Calculated properties

FeZn3Te4 (iron zinc telluride) (P-42m) was studied in DFT-r2SCAN, where its elastic constant C44 equals 30.74 GPa, its highest zone-centre vibration of the computed cell equals 210.3 cm⁻¹, its largest spin moment on one atom equals 3.435 μB, its Poisson's ratio (Hill average) equals 0.306, its longitudinal speed of sound in a polycrystal equals 3.758 km/s and its transverse speed of sound in a polycrystal equals 1.986 km/s.
Nb3S2 (niobium sulfide) (I4/mmm) was studied in HSE06+D3(BJ), where its elastic constant C44 equals 75.34 GPa and its Poisson's ratio (Hill average) equals 0.245.
Within MACE-MPA-0 (machine-learned potential), Y2ZrInO (P4/mmm) is found to have an elastic constant C44 of 57.48 GPa, a Poisson's ratio (Hill average) of 0.259, a longitudinal speed of sound in a polycrystal of 4.821 km/s, a transverse speed of sound in a polycrystal of 2.750 km/s and an elastic Debye temperature of 330.1 K.
Within DFT-PBEsol, CdInSbSe (R3m) is found to have an elastic constant C44 of 15.64 GPa, a Poisson's ratio (Hill average) of 0.325, a longitudinal speed of sound in a polycrystal of 3.515 km/s, a transverse speed of sound in a polycrystal of 1.789 km/s and an elastic Debye temperature of 188.8 K.
Yb6NbO12 (ytterbium niobium oxide) (R-3) was studied in MACE-MPA-0 (machine-learned potential), where its elastic constant C44 equals 29.27 GPa, its Poisson's ratio (Hill average) equals 0.324, its longitudinal speed of sound in a polycrystal equals 3.724 km/s, its transverse speed of sound in a polycrystal equals 1.902 km/s and its elastic Debye temperature equals 266.8 K.
F4Ir4SSe3 (R3m) was studied in PET-MAD-S 1.6+D3(BJ) (machine-learned potential), where its elastic constant C44 equals 15.39 GPa, its highest zone-centre vibration of the computed cell equals 401.4 cm⁻¹, its energy of mixing from IrSF and IrSeF in the R3m structure equals -1.470 meV/atom and its Poisson's ratio (Hill average) equals 0.279.
Within PET-OMat-S (machine-learned potential), ClKSSr (R3m) is found to have an elastic constant C44 of 13.12 GPa, a Poisson's ratio (Hill average) of 0.251, a longitudinal speed of sound in a polycrystal of 4.056 km/s, a transverse speed of sound in a polycrystal of 2.340 km/s and an elastic Debye temperature of 246.7 K.
Within DFT-PBEsol, tetragonal zircon BVO (I41/amd) is found to have an elastic constant C44 of 35.39 GPa, a Poisson's ratio (Hill average) of 0.362, a longitudinal speed of sound in a polycrystal of 5.226 km/s, a transverse speed of sound in a polycrystal of 2.430 km/s and an elastic Debye temperature of 336.1 K.
Within DFT-PBEsol, MnCoF6 (R-3) (remark: not the ground state) is found to have an elastic constant C44 of 50.88 GPa, a largest spin moment on one atom of 2.571 μB, a Poisson's ratio (Hill average) of 0.078, a longitudinal speed of sound in a polycrystal of 4.406 km/s, a transverse speed of sound in a polycrystal of 2.981 km/s and an elastic Debye temperature of 422.1 K.
CuNiSn4 (R-3m) was studied in PET-OMat-S (machine-learned potential), where its elastic constant C44 equals 28.12 GPa, its Poisson's ratio (Hill average) equals 0.366, its longitudinal speed of sound in a polycrystal equals 3.595 km/s, its transverse speed of sound in a polycrystal equals 1.652 km/s and its elastic Debye temperature equals 198.3 K.
Within PET-MAD-S 1.6 (machine-learned potential), RuPdGa2 (P4/mmm) is found to have an elastic constant C44 of 88.68 GPa, a Poisson's ratio (Hill average) of 0.300, a longitudinal speed of sound in a polycrystal of 5.350 km/s, a transverse speed of sound in a polycrystal of 2.857 km/s and an elastic Debye temperature of 396.3 K.
Within PET-OMAD-S (machine-learned potential), AsNV2 (P63/mmc) is found to have an elastic constant C44 of 129.2 GPa, a Poisson's ratio (Hill average) of 0.307, a longitudinal speed of sound in a polycrystal of 6.766 km/s, a transverse speed of sound in a polycrystal of 3.571 km/s and an elastic Debye temperature of 528.0 K.
intermetallic Y3Pd2Al (P4/mmm) was studied in PET-OMat-S (machine-learned potential), where its elastic constant C44 equals 37.34 GPa, its Poisson's ratio (Hill average) equals 0.313, its longitudinal speed of sound in a polycrystal equals 4.389 km/s, its transverse speed of sound in a polycrystal equals 2.289 km/s and its elastic Debye temperature equals 270.4 K.
Within PET-OMAD-S (machine-learned potential), MgWPd6 (P4/mmm) is found to have an elastic constant C44 of 101.0 GPa, a Poisson's ratio (Hill average) of 0.299, a longitudinal speed of sound in a polycrystal of 4.941 km/s, a transverse speed of sound in a polycrystal of 2.646 km/s and an elastic Debye temperature of 358.8 K.
TiRhGe (titanium rhodium germanide) (P63/mmc) was studied in PET-OMAD-S (machine-learned potential), where its elastic constant C44 equals 19.57 GPa, its Poisson's ratio (Hill average) equals 0.385, its longitudinal speed of sound in a polycrystal equals 5.218 km/s, its transverse speed of sound in a polycrystal equals 2.255 km/s and its elastic Debye temperature equals 312.4 K.
ordered In0.8Ga0.2P0.6Sb0.4 (R3m) was studied in DFT-PBEsol, where its elastic constant C44 equals 23.14 GPa, its Poisson's ratio (Hill average) equals 0.306, its Vickers hardness (empirical estimate) equals 3.671 GPa, its longitudinal speed of sound in a polycrystal equals 4.106 km/s, its transverse speed of sound in a polycrystal equals 2.170 km/s and its elastic Debye temperature equals 238.3 K.